Formula & Symmetry & System & Functional & Remark & Result & expt. \\
\hline
GeSb4STe6 & #164 & - & r2SCAN+rVV10 & - & lattice constant a 4.221 Å; c-axis lattice parameter 23.73 Å; D_calc 6.156 g cm⁻³; mean nearest-neighbour distance 2.967 Å & - \\
MnTl2SiTe4 & #121 & - & HSE06 hybrid DFT & - & lattice constant a 8.577 Å; c-axis lattice parameter 6.982 Å; D_calc 6.481 g cm⁻³; mean nearest-neighbour distance 2.803 Å & - \\
Cs4Ag2PAs & Amm2 & - & HSE06 hybrid DFT & - & lattice constant a 6.502 Å; lattice parameter b 11.11 Å; c-axis lattice parameter 8.138 Å; D_calc 4.821 g cm⁻³; mean nearest-neighbour distance 3.107 Å; shortest Cs–neighbor distance in the first coordination shell 3.733 Å & - \\
Mn4AlC2As & P-6m2 & no spin & r2SCAN meta-GGA & - & lattice constant a 2.907 Å; c-axis lattice parameter 11.71 Å; D_calc 6.700 g cm⁻³; mean nearest-neighbour distance 2.092 Å & - \\
WTi2IrO8 & Cmm2 & at 5 GPa & r2SCAN meta-GGA & - & lattice constant a 6.583 Å; lattice parameter b 6.617 Å; c-axis lattice parameter 5.853 Å; D_calc 7.814 g cm⁻³; mean nearest-neighbour distance 1.934 Å; shortest Ti–neighbor distance in the first coordination shell 1.879 Å & - \\
RbCs3OI2 & #71 & biaxially strained by -1% in the (001) plane & HSE06 hybrid DFT & - & lattice constant a 5.679 Å; lattice parameter b 5.847 Å; c-axis lattice parameter 19.25 Å; D_calc 3.917 g cm⁻³; mean nearest-neighbour distance 3.148 Å; shortest Rb–neighbor distance in the first coordination shell 2.839 Å & - \\
Sn3Bi4 & P-43m & at 2 GPa & r2SCAN meta-GGA & - & lattice constant a 6.310 Å; D_calc 7.878 g cm⁻³; mean nearest-neighbour distance 2.910 Å & - \\
Pt3Fe3Mn2 & #160 & - & DFT (PBEsol) & doubtful: the run may have ended in a false, metastable or unconverged electronic or spin state & lattice constant a 2.710 Å; c-axis lattice parameter 50.74 Å; D_calc 13.31 g cm⁻³; mean nearest-neighbour distance 2.596 Å; shortest Pt–neighbor distance in the first coordination shell 2.643 Å; maximum first-shell Pt–neighbour separation r_max 2.710 Å & - \\
CdAg2SiS3Te & #8 & biaxially strained by +1.6% in the (001) plane & HSE06 hybrid DFT & - & lattice constant a 8.385 Å; lattice parameter b 8.104 Å; c-axis lattice parameter 7.093 Å; D_calc 4.865 g cm⁻³; mean nearest-neighbour distance 2.351 Å; shortest Te–neighbor distance in the first coordination shell 2.519 Å & - \\
Co3MoW2 & #25 & biaxially strained by -2.4% in the (010) plane & r2SCAN meta-GGA & - & lattice constant a 2.607 Å; lattice parameter b 3.662 Å; c-axis lattice parameter 8.041 Å; D_calc 13.85 g cm⁻³; mean nearest-neighbour distance 2.513 Å; shortest Mo–neighbor distance in the first coordination shell 2.598 Å & - \\
TaHf2S2Se4 & #156 & - & rev-vdW-DF2 & - & lattice constant a 3.607 Å; c-axis lattice parameter 18.21 Å; D_calc 7.427 g cm⁻³; mean nearest-neighbour distance 2.593 Å & - \\
Zn2VSe4 & I-4 & -1.2% biaxial strain in the (001) plane & r2SCAN meta-GGA & - & lattice constant a 5.509 Å; c-axis lattice parameter 11.08 Å; D_calc 4.915 g cm⁻³; mean nearest-neighbour distance 2.380 Å; shortest V–neighbor distance in the first coordination shell 2.350 Å; maximum first-shell V–neighbour separation r_max 2.350 Å & - \\
V5CoSi2 & P-4m2 & +1.2% uniaxial strain along [110] & r2SCAN meta-GGA & - & lattice constant a 4.628 Å; c-axis lattice parameter 4.625 Å; D_calc 6.201 g cm⁻³; mean nearest-neighbour distance 2.378 Å; shortest Si–neighbor distance in the first coordination shell 2.575 Å; maximum first-shell Si–neighbour separation r_max 2.599 Å & - \\
LiSb3O4Br2 & #38 & biaxially strained by -2% in the (100) plane & HSE06 hybrid DFT & - & lattice constant a 5.351 Å; lattice parameter b 5.230 Å; c-axis lattice parameter 12.13 Å; D_calc 5.830 g cm⁻³; mean nearest-neighbour distance 2.325 Å; shortest Br–neighbor distance in the first coordination shell 3.223 Å & - \\
TaZrK2O6 & #225 & - & r2SCAN meta-GGA & - & lattice constant a 8.174 Å; D_calc 5.429 g cm⁻³; mean nearest-neighbour distance 2.179 Å; shortest O–neighbor distance in the first coordination shell 1.988 Å; maximum first-shell O–neighbour separation r_max 2.099 Å & - \\
TiSn3S4Te4 & C2 & - & DFT (PBEsol) & - & lattice constant a 12.86 Å; lattice parameter b 7.692 Å; c-axis lattice parameter 7.475 Å; D_calc 5.440 g cm⁻³; mean nearest-neighbour distance 2.610 Å; lattice angle β of the conventional cell 120.6 ° & - \\
PbGe2Si5 & #25 & at 4 GPa & r2SCAN meta-GGA & - & lattice constant a 3.936 Å; lattice parameter b 3.934 Å; c-axis lattice parameter 11.23 Å; D_calc 4.707 g cm⁻³; mean nearest-neighbour distance 2.389 Å; shortest Ge–neighbor distance in the first coordination shell 2.373 Å & - \\
VMo3Te8 & #44 & - & r2SCAN+rVV10 & - & lattice constant a 3.556 Å; lattice parameter b 28.05 Å; c-axis lattice parameter 6.167 Å; D_calc 7.339 g cm⁻³; mean nearest-neighbour distance 2.705 Å & - \\
Pd3Y2Zn & #123 & biaxially strained by -1% in the (001) plane & r2SCAN meta-GGA & doubtful: the k-mesh, or the interpolation on it, may be too coarse & lattice constant a 3.399 Å; c-axis lattice parameter 9.766 Å; mean nearest-neighbour distance 2.849 Å; shortest Pd–neighbor distance in the first coordination shell 2.703 Å; maximum first-shell Pd–neighbour separation r_max 2.996 Å; (001) out-of-plane strain 1.189 % & - \\
rhombohedral NbKO3 & #160 & - & HSE06 hybrid DFT & - & lattice constant a 5.671 Å; c-axis lattice parameter 6.982 Å; D_calc 4.611 g cm⁻³; mean nearest-neighbour distance 2.048 Å & NbKO3 (Amm2): density 4630 kg/m³ (single crystal) \\
In4MgLiSr6 & #12 & -1.5% uniaxial deformation along [100] & r2SCAN meta-GGA & - & lattice constant a 11.44 Å; lattice parameter b 8.162 Å; c-axis lattice parameter 9.206 Å; D_calc 4.129 g cm⁻³; mean nearest-neighbour distance 3.489 Å; shortest In–neighbor distance in the first coordination shell 3.462 Å & - \\
YCuAl4Ge2 & R-3m & - & r2SCAN meta-GGA & - & lattice constant a 4.121 Å; c-axis lattice parameter 30.58 Å; D_calc 4.492 g cm⁻³; mean nearest-neighbour distance 2.540 Å & - \\
NiPtCo & #156 & biaxially strained by -1.5% in the (11-20) plane & DFT (PBEsol) & - & lattice constant a 2.600 Å; c-axis lattice parameter 6.100 Å; D_calc 14.35 g cm⁻³; mean nearest-neighbour distance 2.451 Å; shortest Ni–neighbor distance in the first coordination shell 2.384 Å; maximum first-shell Ni–neighbour separation r_max 2.652 Å & - \\
BiTeCl & - & two-dimensional crystal & r2SCAN meta-GGA & - & lattice constant a 4.283 Å; mean nearest-neighbour distance 2.975 Å; thickness between the outermost atoms 3.358 Å & - \\
IrCo2Cu2Al & Imm2 & - & r2SCAN meta-GGA & - & lattice constant a 4.160 Å; lattice parameter b 4.933 Å; c-axis lattice parameter 7.314 Å; D_calc 10.27 g cm⁻³; mean nearest-neighbour distance 2.431 Å & - \\
AlPt3 & #221 & biaxially strained by -2% in the (111) plane & r2SCAN meta-GGA & - & lattice constant a 3.861 Å; D_calc 17.68 g cm⁻³; mean nearest-neighbour distance 2.696 Å; shortest Pt–neighbor distance in the first coordination shell 2.696 Å; maximum first-shell Pt–neighbour separation r_max 2.763 Å; (111) out-of-plane strain 1.632 % & unstrained AlPt3 (Cu3Au type, Pm-3m): a = 3.876 Å; unstrained AlPt3 (phase not stated): density 17.453 g/cm³ (X-ray) \\
ZnIn2N & #63 & - & r2SCAN meta-GGA & - & lattice constant a 3.352 Å; lattice parameter b 16.58 Å; c-axis lattice parameter 4.868 Å; D_calc 7.586 g cm⁻³; mean nearest-neighbour distance 2.423 Å & - \\
pseudobrookite TiSc2O5 & - & - & r2SCAN meta-GGA & - & lattice constant a 3.885 Å; lattice parameter b 10.28 Å; c-axis lattice parameter 10.08 Å; D_calc 3.592 g cm⁻³; mean nearest-neighbour distance 1.974 Å; shortest Sc–neighbor distance in the first coordination shell 2.039 Å & - \\
Ta7Co6 & R-3m & +2% uniaxial strain along [0001] & r2SCAN meta-GGA & - & lattice constant a 4.908 Å; c-axis lattice parameter 26.56 Å; D_calc 14.57 g cm⁻³; mean nearest-neighbour distance 2.554 Å; shortest Co–neighbor distance in the first coordination shell 2.399 Å; maximum first-shell Co–neighbour separation r_max 3.004 Å & - \\
Cu2CoAl2 & #139 & - & DFT (PBEsol) & - & lattice constant a 2.926 Å; c-axis lattice parameter 13.84 Å; D_calc 6.729 g cm⁻³; mean nearest-neighbour distance 2.479 Å & - \\
monoclinic benzene (C6H6) & - & biaxially strained by +1.5% in the (001) plane & HSE06+D3 & - & lattice constant a 5.718 Å; lattice parameter b 5.646 Å; c-axis lattice parameter 7.746 Å; D_calc 1.117 g cm⁻³; mean nearest-neighbour distance 1.083 Å; shortest C–neighbor distance in the first coordination shell 1.083 Å & - \\
C26H34N4 & #2 & - & HSE06+D3 & - & lattice constant a 5.226 Å; lattice parameter b 8.185 Å; c-axis lattice parameter 12.24 Å; D_calc 1.297 g cm⁻³; mean nearest-neighbour distance 1.143 Å; shortest H–neighbor distance in the first coordination shell 1.079 Å & - \\